Simulation summary

orthorhombic CdTiO3 (cadmium titanate) (Pmc2_1), neutral vacant Ti site, 40-atom supercell, referenced to the pure elements by PBEsol -> defect formation enthalpy ΔHf 15.2 eV
Be17Zr2 (R-3m), neutral Zr vacancy, 38-atom cell, Be-rich by LDA (remark: doubtful: it includes the strain energy of another functional's geometry) -> defect formation enthalpy ΔHf 2.9 eV
trigonal SrH2S2 (P-3m1), neutral vacant H site, 45-atom supercell, referenced to the pure elements by SCAN+rVV10 (remark: doubtful: it includes the strain energy of another functional's geometry) -> defect formation enthalpy ΔHf 1.7 eV
tetragonal Pd3CaSr2Sb4 (P-4m2), neutral vacant Sb site (site 1 of 3), 30-atom supercell, referenced to the pure elements by SOGGA11 (remark: doubtful: it includes the strain energy of another functional's geometry) -> defect formation enthalpy ΔHf 1.2 eV
trigonal InAuY (P31m), neutral antisite In on the Y sublattice, 27-atom supercell, referenced to the pure elements by LDA (remark: doubtful: it includes the strain energy of another functional's geometry) -> defect formation enthalpy ΔHf 2.1 eV
La2PbI2 (R-3m), neutral I-on-Pb antisite, 35-atom cell, from the pure elements by rVV10 -> defect formation enthalpy ΔHf -1.4 eV
orthorhombic SnZr2 (Pnma), neutral Zr self-interstitial, in the zirconium-rich limit, using a cell of 24 atoms by WC (remark: doubtful: it includes the strain energy of another functional's geometry) -> defect formation enthalpy ΔHf 3.9 eV
Pb8S5Se3 (P-1), neutral S vacancy (site 2 of 3), 32-atom cell, from the pure elements by optB88-vdW (remark: doubtful: it includes the strain energy of another functional's geometry) -> defect formation enthalpy ΔHf 2.7 eV
rhombohedral Zn3CdMg3O7 (R3m), neutral vacant Zn site (site 3 of 3), 42-atom supercell, referenced to the pure elements by LDA (remark: doubtful: it includes the strain energy of another functional's geometry) -> defect formation enthalpy ΔHf 5.8 eV
monoclinic InTlK2O4 (P2/m), neutral antisite In on the Tl sublattice, 32-atom supercell, referenced to the pure elements by BLYP+D3(BJ) (remark: doubtful: it includes the strain energy of another functional's geometry) -> defect formation enthalpy ΔHf -2.4 eV
monoclinic TaLaSr2O6 (P2_1/c), neutral antisite Ta on the La sublattice, 40-atom supercell, referenced to the pure elements by r2SCAN+D3(BJ)-ATM (remark: doubtful: it includes the strain energy of another functional's geometry) -> defect formation enthalpy ΔHf 4.2 eV
tetragonal GaMn4CuSe8 (I-4m2), neutral vacant Se site (next to 1 Ga and 3 Mn), 28-atom supercell, referenced to the pure elements by LDA (remark: doubtful: it includes the strain energy of another functional's geometry) -> defect formation enthalpy ΔHf 2.2 eV